DFT results

| Crystal | Space group | Method | Valence spin splitting [meV] | Valence spin splitting coefficient α [eV Å] | Conduction spin splitting [meV] | Conduction spin splitting coefficient α [eV Å] |
|---|---|---|---|---|---|---|
| Ca2LaAgTe4 | P2/m | r2SCAN + SOC | 0.00 | 0.00 | 0.00 | 0.00 |
| LiBiPd2O4 | P4/nmm | r2SCAN + SOC | 0.00 | 0.00 | 0.00 | 0.00 |